[r2SCAN meta-GGA] YPtGe [Imm2]: volume = 19.4 A^3/atom